Simulation summary

Within transition-state theory on RPBE with PBEsol's prefactor, a single Cu adatom at a close-packed Cu(100) step with W occupying half of the edge sites in alternation (remark: the same calculation in r2SCAN+rVV10 missed its lab check on barriers; the added element's arrangement is assumed) is found to have a terrace diffusion hop rate per path at 25 °C of 2800 s⁻¹, a terrace diffusion hop rate per path at 100 °C of 190000 s⁻¹, a terrace diffusion hop rate per path at 250 °C of 2.4e+07 s⁻¹ and a terrace diffusion hop rate per path at 400 °C of 3.4e+08 s⁻¹. a single Ni adatom at an A step (with a square microfacet) of Ru(0001) was studied in transition-state theory on r2SCAN+rVV10 with PBEsol's prefactor (remark: this method missed its lab check on barriers; the slab's magnetism may be an artefact), where its terrace diffusion hop rate per path at 25 °C equals 2.8e+07 s⁻¹, its terrace diffusion hop rate per path at 100 °C equals 2.9e+08 s⁻¹, its terrace diffusion hop rate per path at 250 °C equals 4.3e+09 s⁻¹ and its terrace diffusion hop rate per path at 400 °C equals 1.9e+10 s⁻¹. one adsorbed Rh atom at an A-type step (square microfacet) of Rh(111) with an alternating Rh–Sb step edge was studied in transition-state theory on PBEsol (remark: the same calculation in r2SCAN+rVV10 missed its lab check on barriers; the adatom is metastable, as it's lower once it enters or rearranges the surface; the added element's arrangement is assumed), where its terrace diffusion hop rate per path at 25 °C equals 6.3e+09 s⁻¹, its terrace diffusion hop rate per path at 100 °C equals 2e+10 s⁻¹ and its terrace diffusion hop rate per path at 250 °C equals 7.2e+10 s⁻¹. a single Ag adatom at an A step (with a square microfacet) of Co(0001) was studied in transition-state theory on RPBE (remark: the same calculation in r2SCAN+rVV10 missed its lab check on barriers; only a scale, as the barrier is under 3 kT), where its terrace diffusion hop rate per path at 25 °C equals 1.6e+11 s⁻¹, its terrace diffusion hop rate per path at 100 °C equals 2.2e+11 s⁻¹, its terrace diffusion hop rate per path at 250 °C equals 3.2e+11 s⁻¹ and its terrace diffusion hop rate per path at 400 °C equals 3.9e+11 s⁻¹. a single Mo adatom at a close-packed Mo(110) step with Sn occupying half of the edge sites in alternation was studied in transition-state theory on RPBE with r2SCAN+rVV10's prefactor (remark: the same calculation in r2SCAN+rVV10 missed its lab check on barriers; the adatom is metastable, as it's lower once it enters or rearranges the surface; the added element's arrangement is assumed), where its terrace diffusion hop rate per path at 25 °C equals 800 s⁻¹, its terrace diffusion hop rate per path at 100 °C equals 62000 s⁻¹, its terrace diffusion hop rate per path at 250 °C equals 8.9e+06 s⁻¹ and its terrace diffusion hop rate per path at 400 °C equals 1.4e+08 s⁻¹. one adsorbed Ir atom at an A-type step (square microfacet) of Ir(111) with an alternating Ir–Al step edge was studied in transition-state theory on PBEsol with r2SCAN+rVV10's prefactor (remark: the same calculation in r2SCAN+rVV10 missed its lab check on barriers; the adatom is metastable, as it's lower once it enters or rearranges the surface; the added element's arrangement is assumed), where its terrace diffusion hop rate per path at 25 °C equals 280000 s⁻¹, its terrace diffusion hop rate per path at 100 °C equals 7e+06 s⁻¹, its terrace diffusion hop rate per path at 250 °C equals 2.7e+08 s⁻¹ and its terrace diffusion hop rate per path at 400 °C equals 2.1e+09 s⁻¹. a single Ru atom adsorbed at the B step edge (triangular microfacet) of Ni(111) was studied in transition-state theory on r2SCAN+rVV10 with RPBE's prefactor (remark: this method missed its lab check on barriers; the adatom is metastable, as it's lower once it enters or rearranges the surface), where its terrace diffusion hop rate per path at 25 °C equals 3e+10 s⁻¹ and its terrace diffusion hop rate per path at 100 °C equals 7e+10 s⁻¹. a single Ir adatom at a close-packed step of Ta(110) was studied in transition-state theory on RPBE with PBEsol's prefactor (remark: the same calculation in r2SCAN+rVV10 missed its lab check on barriers), where its terrace diffusion hop rate per path at 25 °C equals 0.44 s⁻¹, its terrace diffusion hop rate per path at 100 °C equals 140 s⁻¹, its terrace diffusion hop rate per path at 250 °C equals 99000 s⁻¹ and its terrace diffusion hop rate per path at 400 °C equals 3.8e+06 s⁻¹. a single Pd adatom at a close-packed step of W(110) was studied in transition-state theory on RPBE with r2SCAN+rVV10's prefactor (remark: the same calculation in r2SCAN+rVV10 missed its lab check on barriers), where its terrace diffusion hop rate per path at 25 °C equals 38000 s⁻¹, its terrace diffusion hop rate per path at 100 °C equals 1.2e+06 s⁻¹, its terrace diffusion hop rate per path at 250 °C equals 6.2e+07 s⁻¹ and its terrace diffusion hop rate per path at 400 °C equals 5.6e+08 s⁻¹. Within transition-state theory on r2SCAN+rVV10, a single gold adatom at an A-type step, with its square microfacet, on Al(111) (remark: this method missed its lab check on barriers; only a scale, as the barrier is under 3 kT) is found to have a terrace diffusion hop rate per path at 400 °C of 1.3e+11 s⁻¹. a single aluminum adatom at an A-type step, with its square microfacet, on Pt(111) was studied in transition-state theory on PBEsol (remark: the same calculation in r2SCAN+rVV10 missed its lab check on barriers), where its terrace diffusion hop rate per path at 25 °C equals 4.4e+08 s⁻¹, its terrace diffusion hop rate per path at 100 °C equals 2.8e+09 s⁻¹, its terrace diffusion hop rate per path at 250 °C equals 2.3e+10 s⁻¹ and its terrace diffusion hop rate per path at 400 °C equals 7.5e+10 s⁻¹. Within transition-state theory on PBEsol with r2SCAN+rVV10's prefactor, a single Mo atom adsorbed at the B step edge (triangular microfacet) of Au(111) (remark: the same calculation in r2SCAN+rVV10 missed its lab check on barriers; the adatom is metastable, as it's lower once it enters or rearranges the surface) is found to have a terrace diffusion hop rate per path at 25 °C of 1.7e+10 s⁻¹ and a terrace diffusion hop rate per path at 100 °C of 4.1e+10 s⁻¹.